At the r2SCAN+rVV10 level, the (001) surface of Ra3BiBO3 (P-421m) shows an E$_{surf}$ of 0.46 J/m².
According to r2SCAN+rVV10, ordered Cd$_{0.5}$Zn$_{0.5}$O(1 0 2) (No. 122) has an E$_{surf}$ of 1.19 J/m².
According to DFT (r2SCAN), La$_4$NNi(0 1 0) (No. 63) (no spin) has an E$_{surf}$ of 0.34 J/m².
According to DFT (r2SCAN), AlB2-type B$_2$Mg(10$\bar{1}$3) (No. 191) has an E$_{surf}$ of 2.00 J/m².
At the r2SCAN+rVV10 level, CuLaPb(0001) (No. 194) shows an E$_{surf}$ of 1.30 J/m².
According to DFT (r2SCAN), the (10-13) surface of Mg3Au (P63/mmc) has an E$_{surf}$ of 1.01 J/m².
According to r2SCAN+rVV10, Ac$_3$AlBaTe$_3$(1 0 0) (No. 221) has an E$_{surf}$ of 0.55 J/m².
According to DFT (PBE), SbYZr(0 0 1) (No. 129) has an E$_{surf}$ of 0.84 J/m².
According to r2SCAN+rVV10, BLaPt$_3$(1 1 1) (No. 221) has an E$_{surf}$ of 0.93 J/m².
According to DFT (LDA), LiPd$_4$Sr(0 1 0) (No. 65) has an E$_{surf}$ of 1.12 J/m².
At the DFT (r2SCAN) level, the (101) surface of BaLu2NiO5 (P4/mbm) (no spin) shows an E$_{surf}$ of 1.38 J/m².
According to DFT (r2SCAN), Pd$_6$SbSr$_2$(1 1 0) (No. 12) has an E$_{surf}$ of 1.08 J/m².
According to DFT (r2SCAN), PSSc(1 0 2) (No. 62) has an E$_{surf}$ of 0.66 J/m².
According to r2SCAN+rVV10, the (10-13) surface of LiOH (P-3m1) has an E$_{surf}$ of 0.29 J/m².
At the DFT (r2SCAN) level, fcc Cu(3 1 1) shows an E$_{surf}$ of 1.84 J/m². Measurements on Cu (Fm-3m) find a mean surface energy of 1.725 J/m² (crystal-vapour).
At the DFT (r2SCAN) level, the (112) surface of ThPt2 (I4/mmm) shows an E$_{surf}$ of 1.40 J/m².
At the DFT (r2SCAN) level, GaZr$_2$(1 1 2) (No. 140) shows an E$_{surf}$ of 1.82 J/m².
At the DFT (PBE) level, Co$_2$P(1 1 1) (No. 225) (no spin) shows an E$_{surf}$ of 1.89 J/m².
According to DFT (r2SCAN), Co$_4$N$_{12}$P$_6$S(1 1 0) (No. 217) has an E$_{surf}$ of 1.85 J/m².
At the DFT (PBE) level, B2 BeCo(1 1 0) shows an E$_{surf}$ of 2.74 J/m².
At the r2SCAN+rVV10 level, the (100) surface of FeTiTe (F-43m) (no spin) shows an E$_{surf}$ of 2.21 J/m².
At the DFT (PBE) level, As$_4$Hg$_3$In$_3$Se$_2$(0 0 1) (No. 115) (another cut) shows an E$_{surf}$ of 0.77 J/m².
At the DFT (r2SCAN) level, CaHf$_4$Pd$_3$(0 0 1) (No. 123) shows an E$_{surf}$ of 0.93 J/m².
According to DFT (r2SCAN), CsGe$_4$LaRh$_4$(0 0 1) (No. 123) has an E$_{surf}$ of 0.33 J/m².